Computed values

Task: estimate the r2SCANh+SOC result for HP-Bi₂O₃ (+1.6% biaxial strain parallel to (101̄0)).
Answer: computed band gap 2.7 eV
Measurements on unstrained Bi2O3 (phase not stated) find a band gap of 2.8 eV (300 K, direct).

Task: estimate the r²SCAN result for GaIn₂Te₃ in P3̄m1 (+1% biaxial strain parallel to (0001)).
Answer: strain normal to the (0001) plane -1.119 %

Task: estimate the r²SCAN result for AlGa₄InNP₅ in Cm.
Answer: lattice constant a 19.64 Å, lattice constant b 3.812 Å, lattice constant c 6.592 Å, density 4.203 g/cm³, mean distance to the nearest neighbour 2.241 Å and β of the conventional cell 109.3 °

Q: What does HSE06 give for Zn₂ScY in Fm3̄m?
A: The computed band gap is 0.0 eV.

Task: estimate the r²SCAN result for Li3Zn in I4/mmm (on the lattice of Pd3Zn).
Answer: mean distance to the nearest neighbour 2.729 Å and mean distance from the Li site to its 12 nearest neighbours 2.740 Å

Q: What does MS-PBEl give for Fe₃VZr₂ in R3̄m (remark: doubtful)?
A: The energy of formation is -0.2 eV per atom.

Task: estimate the HSE06 result for Ga₃InCd₂O₈ in R3̄m.
Answer: computed smallest direct gap 3.098 eV

Task: estimate the r2SCAN+rVV10 result for TiZrHf₂O₈ in Cmm2 (+2.4% biaxial strain in (001), no Poisson relaxation).
Answer: computed smallest direct gap 2.914 eV

Q: What does SevenNet-l3i5+D3(BJ) (machine-learned potential) give for ZnHgGe2O6 in R3?
A: The bulk modulus is 185 GPa.

Q: What does r²SCAN give for Mg₄Rb₂KCsP₄ in I4mm (+2% biaxial strain in (100), no Poisson relaxation)?
A: The energy relative to the unstrained cell is 4.261 meV/atom and the mean in-plane stress, positive in tension is 1.176 GPa.

Task: estimate the MACE-MPA-0 (machine-learned potential) result for Pt2CuZn in P4/mmm.
Answer: shear modulus (Hill average) 63.27 GPa, Young's modulus (Hill average) 168.9 GPa, elastic constant C11 243.3 GPa, elastic constant C12 138.9 GPa, elastic constant C13 147.7 GPa and elastic constant C33 189.4 GPa

Q: What does OFR2 give for NiCo₃Te₈ in R3̄ (remark: doubtful: it includes the strain energy of another functional's geometry)?
A: The energy of mixing from NiTe2 and CoTe2 in the Pa-3 structure is -2.015 meV/atom.

Task: estimate the HSE06 result for LiRbO in P4/nmm.
Answer: computed band gap 1.8 eV

Task: estimate the LDA result for cubic Laves phase Cr₂Ta (under uniaxial strain of +2% in the [111] direction, other dimensions fixed).
Answer: density of states within about 0.2 eV of the Fermi level 1.076 states/eV per atom

Task: estimate the HSE06 result for Pd₂Zr₃Hf in P4mm (under 4 GPa pressure).
Answer: computed band gap 0.0 eV

Q: What does r2SCAN+D3(BJ) give for In3P2Bi in I-4m2?
A: The computed band gap is 0.0 eV.